First-principles data

compound	symmetry	system	method	result
LaYSbO2	I4mm	-	DFT-PBEsol	average DOS within approximately ±0.4 eV of the Fermi level 0.161 states/eV per atom
6R-tantalum(IV) selenide	-	Gd(Ta) defect (site 2 of 2), 1/8 substitution	r2SCAN+D3(BJ)	average DOS within approximately ±0.4 eV of the Fermi level 0.413 states/eV per atom; degree of spin polarisation around EF 7.86 %; net spin magnetization integrated over the cell 7.313 μ_B; largest on-site spin moment 6.802 μ_B
Mg8Ag8Zn15Ga	I-4m2	-	DFT-r2SCAN	average DOS within approximately ±0.4 eV of the Fermi level 0.262 states/eV per atom
Mo2Ga2C	P63/mmc	-	DFT-r2SCAN	average DOS within approximately ±0.4 eV of the Fermi level 0.403 states/eV per atom
SrMgAgAl2	Imm2	-	DFT-HSE06	average DOS within approximately ±0.4 eV of the Fermi level 0.409 states/eV per atom
Hf2ReS3Se2Te	Cm	-	DFT (LDA)	average DOS within approximately ±0.4 eV of the Fermi level 0.264 states/eV per atom
TiNiAl2	P3m1	Ni(Al)[0] defect (12-fold site), 36-atom simulation cell	DFT-PBEsol	average DOS within approximately ±0.4 eV of the Fermi level 0.681 states/eV per atom
Ba2Ag4SbAs3	P-4m2	neutral Ag vacancy (site 3 of 3), 30-atom cell	r2SCAN+D3(BJ)-ATM	average DOS within approximately ±0.4 eV of the Fermi level 0.376 states/eV per atom